Simulation summary

Task: estimate the RPBE//rev-vdW-DF2 result for the reaction TiCpCl3* + H* → TiCl3* + CpH* on Si-terminated C54-TiSi2(111) (remark: this method puts whole depositions too far uphill).
Answer: ΔE of reaction with adsorbates at infinite separation 0.57 eV

Task: estimate the r²SCAN result for a Si dangling bond (backed by three O) with Al in place of the Si near the interface of SiO2 on Si(001) (depth in a-SiO2 = 3.1 Å, relative to interface 1) (remark: one site in one model; shallow levels aren't counted).
Answer: q for all E_F within the Si band gap 0.00 e

Task: estimate the PBEsol on r2SCAN+rVV10 geometries result for a short-circuited Al(111)/wurtzite Al0.67Sc0.33N(0001)/Al(111) capacitor (8 cation planes thick, ordered alloy with zigzag chains of the rarer cation, fcc Al strained to fit the film, abrupt single-domain model, with 1/3 N removed and 1/3 O added for each outermost cation at its top interface, polarized toward the top interface) (remark: not checked against measurements; an electrode reconstructed; a band edge may be pinned at the Fermi level).
Answer: electric field in the film perpendicular to the interfaces (positive in the polarisation direction) -2.5 MV/cm

Q: What does ωB97M-V//ωB97X-D3(BJ) give for gaseous In(EtCp)Me⁻ (rearranged, anion of: (ethylcyclopentadienyl)(methyl)indium)?
A: The ground-state multiplicity is 1.

Task: estimate the rev-vdW-DF2 on r2SCAN+rVV10 geometries result for the reaction P-O + NH3 → P-NH2 + H-O of one molecule with one P-O bond in BPSG (Si28B6P4O75 model, Si:B:P = 14:3:2) (at a representative 1.57 Å P–O bond, attacked P coordinated by 4 O, leaving O by 1 P and 1 Si, P–O–Si angle 138°) (remark: not checked against measurements; the glass is a bond-switching model; other bonds change too).
Answer: energy of the pre-reaction complex relative to the gas-phase molecule and the bare glass -0.38 eV

Q: What does rev-vdW-DF2 give for CO-precovered Rh(111) (5.7 CO per nm²) with adsorbed Rh(CH2CHCH2)2 (surface cell area 1.57 nm²) (remark: this method missed its lab check on clean surfaces)?
A: The E_f [reference phases: Rh(s), CH4(g), H2(g)] is 4.77 eV.

Task: estimate the r²SCAN result for InP [F-43m] (in compression along [100], other stresses relaxed).
Answer: transverse strain ε_[010] under an applied compressive strain of 12% 4.7 %, transverse strain ε_[010] under an applied compressive strain of 14% 5.6 %, transverse strain ε_[010] under an applied compressive strain of 16% 6.5 %, transverse strain ε_[010] under an applied compressive strain of 18% 7.3 %, transverse strain ε_[010] under an applied compressive strain of 20% 8.2 % and transverse strain ε_[010] under an applied compressive strain of 22% 9.1 %

Q: What does LAK on r2SCAN geometries give for an O atom (bonded to 2 In and 2 Zn; 3.63 Å from the defect) at interstitial H (charge -1; as H on metal; nearest metals In at 1.8 Å, In at 2.1 Å, Zn at 2.3 Å, In at 3.2 Å and In at 3.3 Å) in amorphous indium gallium zinc oxide with an atomic ratio of In:Ga:Zn = 5:1:3 (remark: such values missed their lab check; a learned potential made the glass; usually not the lowest form at this charge; includes a lasting rearrangement of the glass; the sign means little, as η is near 1)?
A: The ¹⁷O C_Q is -2.28 MHz.

Task: estimate the r²SCAN result for an O atom (bonded to 1 In and 2 Ga; 3.21 Å from the defect) at an O vacancy holding one H (charge -1; as H on metal; the missing O was bonded to 1 In and 2 Ga; nearest metals Ga at 1.9 Å, In at 2.0 Å, Ga at 2.4 Å, Ga at 3.4 Å and Ga at 3.6 Å) in amorphous In-Ga oxide (In:Ga = 1:5) (remark: not checked against measurements; a learned potential made the glass; metals trap two of the electrons, and in HSE06 such forms are almost never as stable as charge +1; without the cell's charged background, about 0.2 eV higher per unit of positive charge; with the core hole its sign may differ).
Answer: O 1s XPS binding energy shift (initial-state approximation) referenced to the mean of all O sites in the defect-free film 0.54 eV and initial-state ΔBE(O 1s) vs. the same atom without the defect -0.06 eV

Q: What does r2SCAN on r2SCAN+rVV10 geometries give for a C atom (in C4F5; bonded to 2 F and C, and to Ru of the surface) of reacted hexafluorobutadiene (split into F (on Ru) and C4F5 (on O and Ru)) on 0.25 ML O(hcp)/Ru(0001)-(2×2) (0.99 nm⁻² coverage) (remark: other products may be lower)?
A: The ground-state QTAIM charge of C is 0.87 e, the Bader atomic charge q(C) in the core-hole final state, hole charge counted is 0.11 e and the adsorbate Bader electron gain in the core-hole state (overstates charge transfer) is 0.88.

Task: estimate the ωB97M-V//ωB97X-D3(BJ) result for the gas-phase ion-pair formation e⁻ + Si(NH2)(NMe2)3 → Si(NH2)(NMe2)2⁺ + NMe2⁻ + e⁻ (remark: not checked against measurements).
Answer: thermodynamic threshold (T = 0 K) 8.74 eV

Q: What does transition-state theory on rev-vdW-DF2//r2SCAN+rVV10 give for bis(ethylcyclopentadienyl)ruthenium adsorbed on a full inhibitor layer of aniline (bound by aniline + OH* → C6H6N* + H2O; 2.3 per nm²), less one molecule per cell, on hydroxylated m-ZrO2(-111) surface (4.5 bridging OH/nm²) (1.33 nm² slab cell, gas phase at 10 Pa) (remark: not checked against measurements; with estimated vibrations)?
A: The log10 θ_eq of the intact molecule at 250 °C, neglecting reactions is -5.2.

Task: estimate the RPBE ΔSCF on r2SCAN+rVV10 geometries result for an N atom (bonded to N and C, and to 2 Mo of the surface) of intact adsorbed benzotriazole on Mo(110)-(2×1) with 0.5 ML of O in threefold hollow sites (0.89 nm⁻² coverage) (remark: not checked against measurements).
Answer: core-level N 1s binding-energy shift (relative to N bonded to N and C in gaseous benzotriazole, after adding the adsorbate-free surface's work function) -0.50 eV

Q: What does GGA-PBEsol give for the band of the symmetric Si-O stretch of O bonded to C and Si (mixed with the skeletal bend at Si bonded to C and three O; one mode per cell) at the reacting site after the step O-H* + SiPh(OMe)3 → O-SiPh(OMe)2* + MeOH on amorphous SiO2 surface model (OH coverage = 4.1 nm⁻²) (cell area 1.5 nm²) (remark: such values missed their lab check in r2SCAN+rVV10; one small patch, and a learned potential made the glass; the product may have lower forms)?
A: The harmonic vibrational frequency is 765 1/cm.

Task: estimate the ωB97M-V//ωB97X-D3(BJ) result for the gas-phase dissociation MeCp⁻ → C6H6 (SMILES CC1=CC=C[C]1) + H⁻ (parent molecule: methylcyclopentadienyl radical) (remark: not checked against measurements).
Answer: ΔE of dissociation at 0 K 5.73 eV

Task: estimate the transition-state theory on ωB97M(2)//PBE0-D3(BJ) with Lindemann falloff result for the gas-phase reaction RuO3 → RuO + O2 (remark: the same calculation in ωB97M-V missed its lab check on main-group rates; the saddle lies below the separated products; far from the other functionals; spin-orbit coupling is treated only roughly; the products need a change of spin).
Answer: upper bound on the rate constant as log10(k/s⁻¹), 300 °C, 100 Pa N2 -33.1

Q: What does LAK on r2SCAN geometries give for an O atom (bonded to 2 In and 2 Zn; 3.63 Å from the defect) at interstitial H (charge -1; as a hydroxyl; nearest metals Ga at 2.5 Å, In at 2.6 Å, In at 2.8 Å, In at 2.8 Å and In at 3.1 Å) in reduced-density amorphous InGaZnO4 (ρ = 5.24 g cm⁻³) (remark: such values missed their lab check; a learned potential made the glass; metals trap two of the electrons, and in HSE06 such forms are almost never as stable as charge +1)?
A: The ¹⁷O C_Q is -2.05 MHz.

Task: estimate the PBE0-D3(BJ)/SMD//B3LYP-D4 with no outer waters and a literature proton hydration energy result for the aqueous half-reaction [IrCl6]²⁻ + e⁻ ⇌ [IrCl6]³⁻ (remark: the same calculation in ωB97M-V/SMD missed its lab check; the method's mean absolute error on like measurements is 0.38 V).
Answer: standard electrode potential vs SHE 0.32 V

Task: estimate the RPBE//rev-vdW-DF2 result for splitting of chemisorbed CH3N into adsorbed CH3 and a nitrogen adatom on Si-terminated Mo3Si(110).
Answer: intrinsic activation energy of the surface step, from the adsorbed reactant 1.84 eV

Task: estimate the a mean-field microkinetic model on RPBE//rev-vdW-DF2 (worse than guessing on published processes) result for thermal ALD of Ir on Ir(111) from Ir(MeCp)(cod), then NH3, then H2 (doses: 10 Pa for 2 s then 100 Pa for 10 s then 100 Pa for 10 s, with 5 s purges, cod: 1,5-cyclooctadiene) (remark: this model missed its lab check; the model has no sink for the precursor's carbon, so any that stays limits growth; no growth of Ir; that may be false, as this functional puts deposition too far uphill).
Answer: net Ir atom uptake per ALD cycle at 100 °C 0.00 atoms/nm², net Ir atom uptake per ALD cycle at 200 °C 0.00 atoms/nm², net Ir atom uptake per ALD cycle at 300 °C 0.00 atoms/nm² and net Ir atom uptake per ALD cycle at 400 °C 0.00 atoms/nm²

Task: estimate the r2SCAN+rVV10 result for a single nitrogen atom on an unsupported h-BN monolayer missing one boron atom (remark: r2SCAN+rVV10 missed the one such barrier measured; changing places with one of the sheet's atoms may be far easier).
Answer: saddle-point energy for passage through the sheet relative to the isolated atom -7.36 eV, energy relative to ½ N2 (at the transition state for passing through) -2.59 eV and energy relative to an adatom on the pristine sheet (at the transition state for passing through) -7.18 eV

Q: What does scalar-relativistic Hartree-Fock give for an isolated pair of neutral Rh and Au atoms (lowest electronic state found, relative to the separate atoms) (remark: not checked against measurements)?
A: The energy relative to the separated atoms at R = 1.5 Å is 32.57 eV, the energy relative to the separated atoms at R = 1.6 Å is 21.56 eV, the energy relative to the separated atoms at R = 1.8 Å is 9.422 eV, the energy relative to the separated atoms at R = 2 Å is 3.447 eV, the energy relative to the separated atoms at R = 2.2 Å is 0.714 eV and the energy relative to the separated atoms at R = 2.4 Å is -0.379 eV.

Q: What does HSE06-D3(BJ)//r2SCAN+rVV10 give for the reaction O-H* + MoO2Cl2 → O-MoO2Cl* + HCl at a full inhibitor layer of aniline (bound by aniline + OH* → C6H6N* + H2O; 4.5 per nm²), less one molecule per cell, on amorphous Al2O3 film surface with an areal OH density of 7.2/nm² (1.11 nm² supercell) (remark: not checked against measurements; a structure isn't fully relaxed; one patch of a glass that a learned potential made; the slab has a lower form)?
A: The ΔE_rxn (separated reactants → separated products) is 0.20 eV.

Task: estimate the ωB97X-D3(BJ) result for the reactant complex of the gas-phase ligand exchange Cu(dmap)2 + BH3 → CuH(dmap) + BH2OCH(CH2N(CH3)2)(CH3) (doublet; dmap: 1-dimethylamino-2-propoxide).
Answer: entropy with respect to the infinitely separated reactants (298 K, 1 bar) -162.2 J/(mol K), Hirshfeld charge of the first reactant fragment 0.42 e and α minus β electron population on the first reactant's atoms 1.00

Task: estimate the PBE0-D3(BJ)//ωB97X-D3(BJ) result for gaseous Ru(OAc)3⁺ (triplet, cation of: tris(acetato)ruthenium) (remark: the singlet is spin-contaminated, so the true gap is probably about twice this).
Answer: singlet energy relative to the triplet (without ZPE) 0.35 eV

Task: estimate the ωB97X-D3(BJ) result for the gas-phase abstraction Pt(CH3)2(cod) + CH3 → Pt(CH2)(CH3)(cod) + CH4 (cod: 1,5-cyclooctadiene).
Answer: ΔS‡(298 K, 1 bar) relative to separated reactants on the doublet surface -132.2 J/(mol K) and vibrational zero-point component of Δ‡H on the doublet PES referenced to the separated reactants -2.7 kJ/mol

Q: What does r2SCAN+rVV10 give for magnesium-doped Hf0.5Zr0.5O2, monoclinic P21/c polymorph, 3.12% cation-site substitution, 1.56% of O sites vacant as compensation (epitaxial constraint: polar phase (001), biaxial strain +2%, orientation of lowest energy for this phase, 1 SQS, Zr16Hf15MgO63) (remark: not checked against measurements)?
A: The shortest pseudocubic lattice parameter is 5.136 Å, the median of the three pseudocubic lattice parameters is 5.139 Å and the longest pseudocubic lattice parameter is 5.346 Å.

Task: estimate the r2SCAN+rVV10 result for layered hexagonal (held flat) Al0.83Sc0.17N with La on 4.17% of the cation sites (stress-free, one quasi-random Al38Sc8La2N48 cell).
Answer: effective coordination number (ECN) of Al 4.4, d_mean(Al), bond length 1.964 Å, effective coordination number (ECN) of La 4.9, d_mean(La), bond length 2.306 Å, effective coordination number (ECN) of Sc 4.8 and d_mean(Sc), bond length 2.101 Å

Q: What does HSE give for yttrium in an interstitial position in c-Si (charge +2, spin 1/2, about C3v symmetry, nucleus: Si with 4 Si at 2.33 to 2.54 Å and 1 Y at 2.87 Å, 2.87 Å from the atom with the most spin, mean of 3 alike) (remark: the isotropic part lacks core polarization)?
A: The isotropic hyperfine interaction with the ²⁹Si nucleus is -6.97 MHz and the A_dip(²⁹Si) (A∥ = A_iso + 2A_dip) is -8.53 MHz.

Q: What does r²SCAN give for the 36 Zn atoms in amorphous indium gallium zinc oxide with an atomic ratio of In:Ga:Zn = 1:1:2 (no defects, quench #1) (remark: not checked against measurements; a learned potential made the glass)?
A: The average initial-state Zn 1s binding energy shift of the 30 atoms coordinated by 4 O, relative to the average over all Zn atoms is -0.04 eV and the average initial-state Zn 1s binding energy shift of the 4 atoms coordinated by 5 O, relative to the average over all Zn atoms is -0.03 eV.

Task: estimate the r²SCAN result for cubic zinc-blende AlN with 25% of the cations substituted by Ca and 25% by Ti (zero stress, one Al24Ca12Ti12N48 special quasirandom structure (SQS)) (remark: the same calculation in HSE06 missed its lab check).
Answer: computed E_gap (counting any defect levels) 1.21 eV

Q: What does rev-vdW-DF2 with HSE06 band edges give for gadolinium replacing aluminum in CuAu-ordered GaAlAs2 (atomically ordered alloy, each species in equilibrium with its pure elemental phase) (remark: the guest's 4f shell is frozen; not checked against measurements)?
A: The formation energy for E_F in the middle of the band gap is 0.39 eV and the lowest-formation-energy charge state at midgap is 0.00 e.